Computed values

Q: What does HSE06 give for interstitial Ir in β-Si3N4 [P63/m] (charge -2, spin 1/2, about C3h symmetry, nucleus: N with 3 Si at 1.73 to 1.79 Å, 2.57 Å from the atom with the most spin, mean of 3 alike) (remark: this charge is never the stable one)?
A: The isotropic ¹⁴N hfcc is 11.7 MHz, the nitrogen-14 anisotropic hyperfine parameter (A∥ − a)/2 is 3.69 MHz, the ¹⁴N quadrupole coupling constant e²qQ/h is -1.38 MHz, the η$_{Q}$ is 0.28, the Voronoi spin population of the atom is 0.068 electrons and the s-orbital spin population in the atom's PAW sphere is 0.005 electrons.

Q: What does DD-PBE0 on HSE06 geometries give for the point defect Zn$_\text{Al}$ in aluminum nitride (charge +1, spin 1, about Cs symmetry, nucleus: N with 4 Al at 1.88 to 1.91 Å, 2.98 Å from the atom with the most spin, mean of 3 alike)?
A: The isotropic ¹⁴N hfcc is 0.93 MHz, the nitrogen-14 anisotropic hyperfine parameter (A∥ − a)/2 is 1.38 MHz, the ¹⁴N quadrupole coupling constant e²qQ/h is 0.36 MHz and the Voronoi spin population of the atom is 0.048 electrons.

Task: estimate the HSE06 result for In on Ga's site next to a vacancy of N in wurtzite GaN [P63mc] (charge 0, spin 1/2, about Cs symmetry, nucleus: N with 4 Ga at 1.93 to 1.95 Å, 1.95 Å from the atom with the most spin).
Answer: isotropic ¹⁴N hfcc 36.8 MHz, nitrogen-14 anisotropic hyperfine parameter (A∥ − a)/2 3.92 MHz, ¹⁴N quadrupole coupling constant e²qQ/h -0.12 MHz, η$_{Q}$ 0.07, Voronoi spin population of the atom 0.087 electrons and s-orbital spin population in the atom's PAW sphere 0.012 electrons

Task: estimate the r²SCAN on HSE06 geometries result for the O$_\text{N}$–O$_\text{N}$ pair in h-boron nitride (at the measured lattice, charge +1, spin 1/2, about Cs symmetry, nucleus: N with 3 B at 1.45 Å, 3.9 Å from the atom with the most spin, mean of 2 alike) (remark: in a test radical the isotropic part was over 25% off the all-electron value).
Answer: isotropic ¹⁴N hfcc 0.64 MHz and nitrogen-14 anisotropic hyperfine parameter (A∥ − a)/2 0.17 MHz